Compound, Space group, Theory, Remark, Enthalpy of formation [eV atom⁻¹]
InScN2, P-3m1, DFT-LDA, doubtful: it includes the strain energy of another functional's geometry, -1.08